ωB97M-V//r2SCAN+rVV10 run on hydroxylated α-Al2O3(0001) with 15.3 bridging OH/nm², reaction O-H* + O-TaCl4* → (O)2TaCl3* + HCl (later ligand exchange; following O-H* + TaCl5 → O-TaCl4* + HCl; the grafted Ta is bonded to one O and two OH of the surface), surface supercell of 1.37 nm² (remark: not checked against measurements) finished: ΔE_rxn (separated products) = 0.79 eV, ΔE_rxn (separated products, best site found) = 0.59 eV, reaction energy with products still adsorbed = 0.45 eV, energy required to desorb the gaseous product = 0.34 eV
RPBE//rev-vdW-DF2 run on splitting of chemisorbed AlHI2 into adsorbed AlI2 and a hydrogen adatom on Al-terminated Ni2Al3(10-11) (remark: this method puts whole depositions too far uphill) finished: reaction energy for separately adsorbed reactants and products = -0.01 eV
rev-vdW-DF2 run on CH2CCN* → CH2CC* + N* on θ-CuAl2(101) (Al/Cu-terminated) (remark: not checked against measurements; the surface itself rearranges) finished: reaction energy for separately adsorbed reactants and products = -0.82 eV
rev-vdW-DF2 run on surface reaction CHCCHCHC_ads → CHCHC_ads + CHC_ads over Ir(100) (remark: not checked against measurements) finished: reaction energy for separately adsorbed reactants and products = 0.35 eV
rev-vdW-DF2 run on splitting of chemisorbed AlH2F into adsorbed AlH2 and a fluorine adatom on Al-terminated NiAl(100) (remark: this method puts whole depositions too far uphill) finished: reaction energy for separately adsorbed reactants and products = -0.10 eV
r2SCAN+rVV10//rev-vdW-DF2 run on CNH* dissociation to CN* + H* on the NiSi(111) surface exposing both Ni and Si (remark: not checked against measurements) finished: reaction energy for separately adsorbed reactants and products = -0.31 eV
r2SCAN+rVV10 run on Al-adatom-stabilized clean AlN(000-1)-(2×2) surface, reaction CBr4(g) → CBr3* + Br* (dissociative adsorption; CBr3 goes to the Al adatom and Br to the N rest atom) at an adatom and the nearest rest atom (bare Al and bare N), surface supercell of 1.00 nm² (remark: not checked against measurements) finished: reaction energy ΔE, separated reactants → product = -2.61 eV
rev-vdW-DF2 on r2SCAN+rVV10 geometries run on hydrogenated amorphous silicon carbonitride (SiCN:H) with 21% H (modelled as Si46N32C26H28), reaction Si-H + HBr → Si-Br + H2 of one molecule with one Si-H bond, at one 1.49 Å bond picked for a low transition state, with the attacked Si bonded to 1 H and 3 C, and the leaving H to 1 Si (remark: the same calculation in r2SCAN+rVV10 missed its lab check on reaction energies; the glass is a bond-switching model; this glass's gap and easiest reactions may be those of defects) finished: final-state energy relative to the free reactant molecule and pristine glass (by-product in the gas phase, negative if exoergic) = -1.04 eV
r2SCAN+rVV10//rev-vdW-DF2 run on reaction RhO(cod)* → Rh(cod)* + O* on Rh(100), cod: 1,5-cyclooctadiene (remark: this method puts whole depositions too far uphill) finished: reaction energy for separately adsorbed reactants and products = -0.06 eV
r2SCAN on r2SCAN+rVV10 geometries run on amorphous Si28B6P4O75 (BPSG, 3 B : 2 P : 14 Si), reaction B-O + HBr → B-Br + H-O of one molecule with one B-O bond, for one 1.38 Å B–O bond chosen for a low-energy transition state, attacked B bonded to 3 O, leaving O bonded to 1 B and 1 Si with a bond angle of 127° (remark: the same calculation in r2SCAN+rVV10 missed its lab check on reaction energies; the glass is a bond-switching model) finished: ΔE_rxn (vs. free molecule + empty glass, negative = favourable) = 0.36 eV
HSE06-D3(BJ)//r2SCAN+rVV10 run on Si0.5Ge0.5(100)-(2×1), with one H on each dimer atom, etch step F2(g) → 2 F (together on the site's own Si), with the surface's Ge-Si and Si-H parted, and Ge-H formed (the first reaction of F2 near the Si-Ge dimer bond of (*Ge)2(*GeH)SiH), near the site: one Ge atom starts bonded to H at 1.54, Si at 2.40, Si at 2.41, Si at 2.44 Å, 1.22 nm² cell (remark: not checked against measurements; one random arrangement of the alloy; other bonds change too) finished: ΔE_rxn (separated reactants → product) = -7.15 eV
RPBE//r2SCAN+rVV10 run on mono-H-terminated Ge(111), one H per top-layer Ge, etch step (*Ge)SiH3 + H(g) → *Ge• + SiH4(g) (H• breaking the last Si-Ge back bond, from the Si side), cell area 1.25 nm² (remark: not checked against measurements) finished: overall reaction energy, separated reactants to separated products = -1.53 eV, reaction energy with products still adsorbed, relative to the separated reactants = -1.45 eV, E_des(product) = -0.08 eV